Calculated properties

Compound & Space group & Case & Functional & Remark & Result \\
\hline
monoclinic MnAu8Cu2 intermetallic & C2/m, no. 12 & - & HSE & - & calculated band-gap energy 0.00 eV \\
trigonal ordered Cd0.5Zn0.5O & P3m1, no. 156 & uniaxial strain ∥ [1-100]: -1% & HSE & - & calculated band-gap energy 1.27 eV \\
tetragonal V3Ru2 intermetallic & P4/mmm, no. 123 & +1% isotropic strain within the (110) plane & r²SCAN & doubtful & strain energy 3.299 meV atom⁻¹ \\
C12H12Cl4N2Ni & P-1 & - & PET-OMat-S+D3(BJ) (machine-learned potential) & without LO-TO splitting & top zone-centre optical mode 3177 1/cm \\
monoclinic Pb2Cd6Se7S & Cm, no. 8 & - & r²SCAN & - & volume 24.5 Å3/atom \\
CrNi6As & P4/mmm & - & MACE-MPA-0 (machine-learned potential) & - & bulk elastic modulus 188 GPa \\
triclinic C30H36Br2N2S4 & P-1, no. 2 & - & HSE06+D3 & - & calculated band-gap energy 1.28 eV \\
tetragonal Ca4SbS2Cl & I4/mmm, no. 139 & with the lattice vectors of Ca4AsS2Cl & GGA-PBEsol & - & Voigt–Reuss–Hill shear modulus 35.21 GPa; modulus of elasticity (Hill average) 88.57 GPa; elastic constant C11 153.3 GPa; elastic constant C12 20.93 GPa; elastic constant C13 20.29 GPa \\